Simulation summary

Q: What does r²SCAN give for the recoil ejection of Cl from the surface of hydrogen-terminated silicon (110) surface (one H per topmost atom) after uptake of 4.8 HCl per square nanometer (T = 0 K, cell area A = 1.25 nm², outward recoil ⊥ surface, outermost Cl bound to 1 surface Si) (remark: on a coarse k-mesh that may miss the band edges)?
A: The computed band gap Eg of the slab prior to recoil is 2.21 eV.